| compound | system | method | remark | result |
|---|---|---|---|---|
| α-cristobalite SiO2(101) surface with 4.9 single silanols/nm² | etch step (*O)Si(OH)3 + H2O(g) → *OH + Si(OH)4(g) (H2O breaking the last Si-O back bond; once the site has reacted with 2 H2O), cell area 1.63 nm² | r2SCAN+rVV10 | not checked against measurements | adsorption energy before reaction (negative if bound) -0.80 eV; reaction energy (from the separated reactants to the separated products) 0.79 eV; reaction energy (from the separated reactants to the separated products, at the best site found) 0.68 eV; reaction energy (from the separated reactants to the adsorbed products, before desorption) -0.36 eV; desorption energy of the gaseous product 1.16 eV |
| otherwise H-covered Si(001)-2×1 | reaction NH3(g) → NH2* + H* (dissociative adsorption) at the two atoms of one dimer (bare Si and bare Si), 2.36 nm² cell | r2SCAN+rVV10 | not checked against measurements | adsorption energy before reaction (negative if bound) -1.41 eV; reaction energy (from the separated reactants to the product) -2.45 eV |